Compound	Space group	Case	Method	Result
RuRh5Al6	Immm, #71	Mössbauer signal from 99Ru nuclei	r2SCAN	Ru Mössbauer shift δ (w.r.t. Ru metal) -0.47 mm/s; signed quadrupole coupling constant (QCC) of Ru -0.12 mm/s; principal EFG component V_zz at the Ru site -1.49 ×10²¹ V/m²; EFG asymmetry (Ru) 0.46
NbRuGe	Pnma, #62	Mössbauer signal from 99Ru nuclei	r2SCAN	Ru Mössbauer shift δ (w.r.t. Ru metal) -0.32 mm/s; signed quadrupole coupling constant (QCC) of Ru 0.16 mm/s; principal EFG component V_zz at the Ru site 2.08 ×10²¹ V/m²; EFG asymmetry (Ru) 0.67
Ru2AlSb	Fm-3m	99Ru Mössbauer spectrum	r2SCAN	Ru Mössbauer shift δ (w.r.t. Ru metal) -0.65 mm/s; signed quadrupole coupling constant (QCC) of Ru 0.00 mm/s
DyRuGa3	Pm-3m, #221	Mössbauer signal from 99Ru nuclei	r2SCAN	Ru Mössbauer shift δ (w.r.t. Ru metal) -0.42 mm/s; signed quadrupole coupling constant (QCC) of Ru 0.23 mm/s; principal EFG component V_zz at the Ru site 3.00 ×10²¹ V/m²; EFG asymmetry (Ru) 0.00
Ca3Ru2O7	P2/c	99Ru Mössbauer spectrum	r2SCAN	Ru Mössbauer shift δ (w.r.t. Ru metal) -0.27 mm/s; signed quadrupole coupling constant (QCC) of Ru 0.18 mm/s; principal EFG component V_zz at the Ru site 2.32 ×10²¹ V/m²; EFG asymmetry (Ru) 0.61
CeRuIn	C2/m, #12	Mössbauer signal from 99Ru nuclei	r2SCAN	Ru Mössbauer shift δ (w.r.t. Ru metal) -0.47 mm/s; signed quadrupole coupling constant (QCC) of Ru 1.75 mm/s; principal EFG component V_zz at the Ru site 22.6 ×10²¹ V/m²; EFG asymmetry (Ru) 0.48
TiNiRuRh	Pmmm, #47	Mössbauer signal from 99Ru nuclei	r2SCAN	Ru Mössbauer shift δ (w.r.t. Ru metal) -0.01 mm/s; signed quadrupole coupling constant (QCC) of Ru -0.29 mm/s; principal EFG component V_zz at the Ru site -3.76 ×10²¹ V/m²; EFG asymmetry (Ru) 0.58
Y2NiRuZn	Imm2, #44	Mössbauer signal from 99Ru nuclei	r2SCAN	Ru Mössbauer shift δ (w.r.t. Ru metal) 0.06 mm/s; signed quadrupole coupling constant (QCC) of Ru -0.83 mm/s; principal EFG component V_zz at the Ru site -10.7 ×10²¹ V/m²; EFG asymmetry (Ru) 0.49
Sc3NiRu2	Cmmm	99Ru Mössbauer spectrum	r2SCAN	Ru Mössbauer shift δ (w.r.t. Ru metal) -0.10 mm/s; signed quadrupole coupling constant (QCC) of Ru -0.16 mm/s; principal EFG component V_zz at the Ru site -2.09 ×10²¹ V/m²; EFG asymmetry (Ru) 0.47
CaCoRuB2	I-4m2, #119	Mössbauer signal from 99Ru nuclei	r2SCAN	Ru Mössbauer shift δ (w.r.t. Ru metal) 0.06 mm/s; signed quadrupole coupling constant (QCC) of Ru 1.04 mm/s; principal EFG component V_zz at the Ru site 13.5 ×10²¹ V/m²; EFG asymmetry (Ru) 0.00
LaRuSn3	Pm-3n, #223	Mössbauer signal from 99Ru nuclei	r2SCAN	Ru Mössbauer shift δ (w.r.t. Ru metal) -0.61 mm/s; signed quadrupole coupling constant (QCC) of Ru 0.53 mm/s; principal EFG component V_zz at the Ru site 6.83 ×10²¹ V/m²; EFG asymmetry (Ru) 0.00
CoRu2Ga3	P4/mmm, #123	Mössbauer signal from 99Ru nuclei	r2SCAN	Ru Mössbauer shift δ (w.r.t. Ru metal) -0.57 mm/s; signed quadrupole coupling constant (QCC) of Ru -0.06 mm/s
Y12Ru6Bi	Im-3, #204	Mössbauer signal from 99Ru nuclei	r2SCAN	Ru Mössbauer shift δ (w.r.t. Ru metal) 0.13 mm/s; signed quadrupole coupling constant (QCC) of Ru 0.95 mm/s; principal EFG component V_zz at the Ru site 12.2 ×10²¹ V/m²; EFG asymmetry (Ru) 0.51
Y2Ru2B2C	C2/m, #12	Mössbauer signal from 99Ru nuclei	r2SCAN	Ru Mössbauer shift δ (w.r.t. Ru metal) 0.08 mm/s; signed quadrupole coupling constant (QCC) of Ru -0.20 mm/s; principal EFG component V_zz at the Ru site -2.54 ×10²¹ V/m²; EFG asymmetry (Ru) 0.33
MgRuAl4	Pmma, #51	Mössbauer signal from 99Ru nuclei	r2SCAN	Ru Mössbauer shift δ (w.r.t. Ru metal) -0.35 mm/s; signed quadrupole coupling constant (QCC) of Ru 0.33 mm/s; principal EFG component V_zz at the Ru site 4.23 ×10²¹ V/m²; EFG asymmetry (Ru) 0.13
RuIr2	Immm, #71	Mössbauer signal from 99Ru nuclei	r2SCAN	Ru Mössbauer shift δ (w.r.t. Ru metal) -0.15 mm/s; signed quadrupole coupling constant (QCC) of Ru -0.03 mm/s; principal EFG component V_zz at the Ru site -0.42 ×10²¹ V/m²; EFG asymmetry (Ru) 0.14
PuMgRuRh	F-43m, #216	Mössbauer signal from 99Ru nuclei	r2SCAN	Ru Mössbauer shift δ (w.r.t. Ru metal) -0.41 mm/s; signed quadrupole coupling constant (QCC) of Ru 0.00 mm/s
MgRuRhSb	F-43m, #216	Mössbauer signal from 99Ru nuclei	r2SCAN	Ru Mössbauer shift δ (w.r.t. Ru metal) -0.77 mm/s; signed quadrupole coupling constant (QCC) of Ru 0.00 mm/s
RuOsP4	P2/m, #10	Mössbauer signal from 99Ru nuclei	r2SCAN	Ru Mössbauer shift δ (w.r.t. Ru metal) -0.25 mm/s; signed quadrupole coupling constant (QCC) of Ru 1.37 mm/s; principal EFG component V_zz at the Ru site 17.6 ×10²¹ V/m²; EFG asymmetry (Ru) 0.83
ScRuIrSi	F-43m, #216	Mössbauer signal from 99Ru nuclei	r2SCAN	Ru Mössbauer shift δ (w.r.t. Ru metal) -0.57 mm/s; signed quadrupole coupling constant (QCC) of Ru 0.00 mm/s
LaRu2Ga2	I4/mmm, #139	Mössbauer signal from 99Ru nuclei	r2SCAN	Ru Mössbauer shift δ (w.r.t. Ru metal) -0.42 mm/s; signed quadrupole coupling constant (QCC) of Ru 0.71 mm/s; principal EFG component V_zz at the Ru site 9.13 ×10²¹ V/m²; EFG asymmetry (Ru) 0.00
CaLa2RuO6	P21/c	99Ru Mössbauer spectrum	r2SCAN	Ru Mössbauer shift δ (w.r.t. Ru metal) -0.26 mm/s; signed quadrupole coupling constant (QCC) of Ru 1.28 mm/s; principal EFG component V_zz at the Ru site 16.6 ×10²¹ V/m²; EFG asymmetry (Ru) 0.93
PrRu3B2	P6/mmm, #191	Mössbauer signal from 99Ru nuclei	r2SCAN	Ru Mössbauer shift δ (w.r.t. Ru metal) -0.20 mm/s; signed quadrupole coupling constant (QCC) of Ru 0.50 mm/s; principal EFG component V_zz at the Ru site 6.41 ×10²¹ V/m²; EFG asymmetry (Ru) 0.99
LaRuRhP2	I-4m2, #119	Mössbauer signal from 99Ru nuclei	r2SCAN	Ru Mössbauer shift δ (w.r.t. Ru metal) -0.40 mm/s; signed quadrupole coupling constant (QCC) of Ru 0.00 mm/s
Ag3Ru(NH3)6(CN)6·2H2O	P-1	99Ru Mössbauer spectrum	r²SCAN+rVV10	Ru Mössbauer shift δ (w.r.t. Ru metal) -0.39 mm/s; signed quadrupole coupling constant (QCC) of Ru 1.57 mm/s; principal EFG component V_zz at the Ru site 20.3 ×10²¹ V/m²; EFG asymmetry (Ru) 0.86
Tb7RuI12	R-3, #148	Mössbauer signal from 99Ru nuclei	r²SCAN+rVV10	Ru Mössbauer shift δ (w.r.t. Ru metal) 0.52 mm/s; signed quadrupole coupling constant (QCC) of Ru 0.95 mm/s; principal EFG component V_zz at the Ru site 12.2 ×10²¹ V/m²; EFG asymmetry (Ru) 0.00
Sc4RuCu3	P4/mmm, #123	Mössbauer signal from 99Ru nuclei	r2SCAN	Ru Mössbauer shift δ (w.r.t. Ru metal) -0.04 mm/s; signed quadrupole coupling constant (QCC) of Ru 0.40 mm/s; principal EFG component V_zz at the Ru site 5.19 ×10²¹ V/m²; EFG asymmetry (Ru) 0.00
Ca4RuN4	P-1	99Ru Mössbauer spectrum	r2SCAN	Ru Mössbauer shift δ (w.r.t. Ru metal) 0.12 mm/s; signed quadrupole coupling constant (QCC) of Ru 1.69 mm/s; principal EFG component V_zz at the Ru site 21.9 ×10²¹ V/m²; EFG asymmetry (Ru) 0.23
Sc2Ru3Sn5	I-43m	99Ru Mössbauer spectrum	r2SCAN	Ru Mössbauer shift δ (w.r.t. Ru metal) -0.48 mm/s; signed quadrupole coupling constant (QCC) of Ru 0.63 mm/s; principal EFG component V_zz at the Ru site 8.16 ×10²¹ V/m²; EFG asymmetry (Ru) 0.02
Mg2RuPt9	P4/mmm, #123	Mössbauer signal from 99Ru nuclei	r2SCAN	Ru Mössbauer shift δ (w.r.t. Ru metal) -0.45 mm/s
Hf2RuAu3	P4mm, #99	Mössbauer signal from 99Ru nuclei	r2SCAN	Ru Mössbauer shift δ (w.r.t. Ru metal) -0.45 mm/s; signed quadrupole coupling constant (QCC) of Ru -1.37 mm/s; principal EFG component V_zz at the Ru site -17.6 ×10²¹ V/m²; EFG asymmetry (Ru) 0.00
Sc4Ru2RhSn	R-3m, #166	Mössbauer signal from 99Ru nuclei	r2SCAN	Ru Mössbauer shift δ (w.r.t. Ru metal) -0.11 mm/s; signed quadrupole coupling constant (QCC) of Ru -0.15 mm/s; principal EFG component V_zz at the Ru site -1.96 ×10²¹ V/m²; EFG asymmetry (Ru) 0.00